[r2SCAN] Ga7AlAs8 (space group F-43m), Pb on Al's site, an ordered alloy: nearest-neighbor Pb-As distance (charge state 0) = 2.72 Å, Δr(Pb) from the lattice site, q = 0 = 0.01 Å